First-principles data

formula & symmetry & theory & Debye temperature from elastic wave velocities [K] \\
\hline
TiNbN2 & P-6m2 & PBEsol & 795.8 \\
cubic Nb6PbSi & Pm-3 & PET-OMat-S (machine-learned potential) & 313.3 \\